First-principles data

BEEF-vdW predicts that the (101) surface of IrNiCu4 [P4/mmm] (10.1 Å film) has a work function of 4.92 eV.

DFT-HSE06 gives a (010) film of Pt5In (about 12 Å thick, with Ag for the outermost Pt) (remark: doubtful) a work function of 4.04 eV.

DFT (LDA) predicts that the (10-10) surface of CaSb [P63/mmc] (8.2 Å film) has a work function of 3.18 eV.

DFT-HSE06 gives the (100) surface of IrPdGe2 [Pmn21] (7.3 Å film) a work function of 4.66 eV.

DFT-PBEsol gives the CuNi$_{3}$SbSn$_{2}$ (010) surface [#8] (4.0-Å-thick slab) a work function of 4.57 eV.

DFT-PBEsol predicts that the Bi$_{2}$GaIn (110) surface [#12] (4.3-Å-thick slab) (remark: doubtful) has a work function of 3.95 eV.

vdW-DF-C09 predicts that the (10-10) surface of RuB [P63/mmc] (4.9 Å film) has a work function of 5.27 eV.

DFT-PBEsol predicts that the (100) surface of epsilon1-Cu3Ge [Pmmn] (10.4 Å film) has a work function of 4.84 eV. As measured, Cu3Ge (Pmmn) has a work function of 4.47 eV (epitaxial film on sapphire, average value, Kelvin probe force microscopy).

DFT-PBEsol gives the (10-10) surface of Y<sub>6</sub>MnAs<sub>2</sub> [P-62m, No. 189] (20.2 Å thick) a work function of 2.99 eV.

HISS predicts that the Ga$_{5}$IrZr$_{3}$ (10$\bar{1}$0) surface [#189] (23.0-Å-thick slab) has a work function of 3.66 eV.

r2SCAN+SOC predicts that the (110) surface of In5S7 [C2/m] (10.8 Å film) has a work function of 5.49 eV.

r2SCAN+SOC predicts that the (100) surface of SrLa5In6 [Immm] (8.3 Å film) has a work function of 3.36 eV.